Computed values

Formula	Symmetry	System	Theory	Result	lab value
PbMgSSe	R3m	at 4 GPa	PBE	unit cell dimension a 4.033 Å; lattice parameter c 22.01 Å; crystal density 5.502 g/cm3; mean NN distance 2.525 Å; minimum distance from Se to its nearest neighbors 2.552 Å; d_max from Se to its first coordination shell 2.552 Å	-
half-Heusler NbCoSb	F-43m	-	PBE	unit cell dimension a 5.973 Å; crystal density 8.527 g/cm3; mean NN distance 2.586 Å	a = 5.897 Å (half-Heusler, JCPDS reference card, X-ray diffraction), density 8.866 g/cm³ (half-Heusler, polycrystal, from lattice constant, hot pressed at 1100 C, X-ray density)
ZnCr2O2Se2	Cm	spins ferromagnetic	PBEsol	unit cell dimension a 11.92 Å; unit-cell edge length b 6.450 Å; lattice parameter c 6.642 Å; crystal density 5.501 g/cm3; mean NN distance 2.072 Å; β angle of the conventional unit cell 121.9 deg	-
PtNiCu2	R3m	-	PBEsol	unit cell dimension a 2.618 Å; lattice parameter c 24.73 Å; crystal density 12.92 g/cm3; mean NN distance 2.509 Å	-
Pt3SSe5	P3m1	-	PBE+D3(BJ)	unit cell dimension a 3.741 Å; lattice parameter c 14.34 Å; crystal density 9.675 g/cm3; mean NN distance 2.501 Å; minimum distance from Se to its nearest neighbors 2.508 Å; d_max from Se to its first coordination shell 2.520 Å	-
CaRu2ZrO6	R32	under 5 GPa	PBEsol	unit cell dimension a 5.588 Å; lattice parameter c 11.72 Å; crystal density 6.747 g/cm3; mean NN distance 2.020 Å; minimum distance from Ca to its nearest neighbors 2.184 Å; d_max from Ca to its first coordination shell 2.184 Å	-
Cd3Zn3STe5	Cm	-1% biaxial strain parallel to (001)	PBEsol	unit cell dimension a 22.41 Å; unit-cell edge length b 4.279 Å; lattice parameter c 7.223 Å; crystal density 5.771 g/cm3; mean NN distance 2.580 Å; minimum distance from S to its nearest neighbors 2.432 Å	-
Ta2W2Mo	I4mm	+2% biaxial strain in the (001) plane	PBE	unit cell dimension a 3.287 Å; lattice parameter c 15.93 Å; crystal density 15.93 g/cm3; mean NN distance 2.796 Å; minimum distance from Ta to its nearest neighbors 2.812 Å; d_max from Ta to its first coordination shell 3.287 Å	-
Pt2SSeTe2	P3m1	-	rev-vdW-DF2	unit cell dimension a 3.899 Å; lattice parameter c 9.916 Å; crystal density 9.622 g/cm3; mean NN distance 2.592 Å	-
WMo3	P2/m	-	PBEsol	unit cell dimension a 2.716 Å; unit-cell edge length b 4.442 Å; lattice parameter c 5.199 Å; crystal density 12.68 g/cm3; mean NN distance 2.714 Å; β angle of the conventional unit cell 100.0 deg	-
GdCuPt6O8	Pm-3	-	PBE+U	unit cell dimension a 5.849 Å	-
LaNi3	R-3m	+1% biaxial strain in the (0001) plane	PBEsol	unit cell dimension a 5.016 Å; lattice parameter c 24.42 Å; crystal density 8.847 g/cm3; mean NN distance 2.556 Å; minimum distance from La to its nearest neighbors 2.876 Å; d_max from La to its first coordination shell 3.383 Å	unstrained LaNi3 (hexagonal, R-3m): a = 5.083, c = 25.09 Å